Calculated properties

Compound & System & Functional & Remark & Hf 4f7/2 binding energy (referenced to the vacuum level of the adsorbate-free surface, calibrated to one measured line) [eV] \\
\hline
amorphous HfO$_2$ bearing 6.7 OH groups per square nanometer & surface Hf atom (bonded to 6 O, and to N of the adsorbate; 3.2 Å below the adsorbate-free surface's top heavy atom) beside intact adsorbed SiH2(NMe2)2, coverage 0.84 per nm² & HSE06 ΔSCF on r²SCAN+rVV10 geometries & its lab check passed, but had no case like this; one small patch, and a learned potential made the glass; its calibration, in a metal, may not carry over; less sure for a transition metal in a compound & 20.82 \\